DFT results

formula  symmetry  theory  computed lowest direct bandgap [eV]
AgCl3Mg  #162  TASK  4.855